Computed values

Task: estimate the r2SCAN+rVV10 result for wurtzite GaN containing 4.17 at.% chromium relative to total cations (σ = 0, Ga46Cr2N48 SQS (one configuration), lowest path found for P reversal of 48 f.u., no constraint on the path).
Answer: volume per cation at the transition state 23.22 Å3, c/a at the transition state 1.641 and theoretical energy gap (at the transition state) 0.69 eV

Q: What does r2SCAN+rVV10 give for polar o-HfO2 with 6.25% of the cations replaced by Gd and 1.56% of the O sites left vacant as compensation ((001) film, +2% biaxial strain, Hf30Gd2O63 SQS cell, homogeneous polarization switching with polar and spacer layers interchanged) (remark: 4f levels left out)?
A: The volume per cation at the transition state is 34.83 Å3 and the theoretical energy gap (at the transition state) is 3.83 eV.

Task: estimate the r2SCAN+rVV10 result for wurtzite-phase GaN in which arsenic occupies 4.17% of the anion positions (relaxed lattice, Ga48N46As2 simulation cell).
Answer: cell volume divided by the number of cation sites 23.32 Å3, c-to-a ratio 1.628 and average internal cell parameter u, in units of c 0.3768

Task: estimate the r2SCAN+rVV10 result for polar orthorhombic Hf0.75Zr0.25O2 with Ge substituting for 6.25% of the cations (unstressed, one Hf23Zr7Ge2O64 SQS, uniform polarization inversion, polar → tetragonal → reversed polar).
Answer: volume per cation at the transition state 33.41 Å3 and theoretical energy gap (at the transition state) 4.66 eV

Q: What does r2SCAN+rVV10 give for polar orthorhombic ZrO2 with Ti substituting for 12.5% of the cations ((111) film, -2% biaxial strain, Zr28Ti4O64 SQS cell, homogeneous polarization switching with polar and spacer layers interchanged)?
A: The volume per cation at the transition state is 33.12 Å3 and the theoretical energy gap (at the transition state) is 3.51 eV.

Q: What does r2SCAN+rVV10 give for polar o-HfO2 with 6.25% of the cations replaced by Y and 1.56% of the O sites left vacant as compensation (-2% biaxial strain relative to the polar phase's (111) plane, lowest-energy orientation for this phase, one Hf30Y2O63 SQS cell)?
A: The cell volume divided by the number of cation sites is 32.78 Å3 and the σin-plane, mean (+ tensile, − compressive) is -8.0 GPa.

Q: What does r2SCAN+rVV10 give for wurtzite-structure AlN containing 8.33 at.% strontium and 8.33 at.% tin relative to total cations (fully relaxed, one Al40Sr4Sn4N48 SQS, uniform switching through the layered hexagonal (P6_3/mmc) structure)?
A: The volume per cation at the transition state is 21.80 Å3, the c/a at the transition state is 1.287 and the theoretical energy gap (at the transition state) is 2.15 eV.

Q: What does r2SCAN+rVV10 give for the polar Pca2₁ phase of Hf0.5Zr0.5O2 with 3.12 cat.% Ca and 6.25 cat.% Ta (zero stress, single Zr15Hf14Ta2CaO64 SQS cell, homogeneous polarization switching with polar and spacer layers interchanged) (remark: another path to the same state is lower)?
A: The volume per cation at the transition state is 35.74 Å3 and the theoretical energy gap (at the transition state) is 4.66 eV.

Q: What does r2SCAN+rVV10 give for polar o-HfO2 with 6.25% of the cations replaced by Nd and 1.56% of the O sites left vacant as compensation (0% biaxial strain relative to the polar phase's (001) plane, lowest-energy orientation for this phase, one Hf30Nd2O63 SQS cell)?
A: The cell volume divided by the number of cation sites is 33.68 Å3 and the σin-plane, mean (+ tensile, − compressive) is 0.0 GPa.

Task: estimate the r2SCAN+rVV10 result for Pca2₁ HfO2 with 6.25% La on cation sites and 3.12% H on anion sites (zero stress, single Hf30La2O62H2 SQS cell, homogeneous polarization switching with polar and spacer layers interchanged).
Answer: volume per cation at the transition state 35.67 Å3 and theoretical energy gap (at the transition state) 4.98 eV

Q: What does r2SCAN+rVV10 give for layered hexagonal phase of AlN containing lithium at 4.17% and silicon at 8.33% of the cation sites, constrained to stay flat (fully relaxed, single Al42Si4Li2N48 SQS)?
A: The cell volume divided by the number of cation sites is 19.21 Å3 and the c-to-a ratio is 1.255.

Task: estimate the r2SCAN+rVV10 result for Pca2₁ Hf0.5Zr0.5O2 with 6.25% Sc on cation sites and 3.12% Cl on anion sites (σ = 0, Hf15Zr15Sc2O62Cl2 SQS (one configuration), lowest path found for P reversal of 32 f.u., no constraint on the path).
Answer: volume per cation at the transition state 33.74 Å3 and theoretical energy gap (at the transition state) 4.32 eV

Task: estimate the r2SCAN+rVV10 result for polar o-ZrO2 with 12.5% of the cations replaced by Sc and 3.12% of the O sites left vacant as compensation ((001) film, +2% epitaxial strain, one Zr28Sc4O62 SQS supercell) (remark: the polar phase is strongly distorted).
Answer: cell volume divided by the number of cation sites 34.77 Å3, mean anion polar displacement (fluorite reference) 0.206 Å and σin-plane, mean (+ tensile, − compressive) 7.4 GPa

Q: What does r2SCAN+rVV10 give for the polar Pca2₁ phase of HfO2 with 12.5 cat.% Sc and 6.25 cat.% W (σ = 0, Hf26Sc4W2O64 SQS (one configuration), lowest path found for P reversal of 32 f.u., no constraint on the path)?
A: The volume per cation at the transition state is 33.36 Å3 and the theoretical energy gap (at the transition state) is 3.08 eV.

Q: What does r2SCAN+rVV10 give for zinc blende AlN co-doped with 12.5% Be and 12.5% Hf on the cation sites (fully relaxed, single Al36Be6Hf6N48 SQS)?
A: The cell volume divided by the number of cation sites is 21.25 Å3.

Task: estimate the r2SCAN+rVV10 result for polar orthorhombic Hf0.5Zr0.5O2 with Sn substituting for 6.25% of the cations ((001) film, εxx = εyy = -2%, single SQS cell (Hf15Zr15Sn2O64), lowest unconstrained switching pathway found, 32 f.u. switched).
Answer: volume per cation at the transition state 32.68 Å3 and theoretical energy gap (at the transition state) 4.39 eV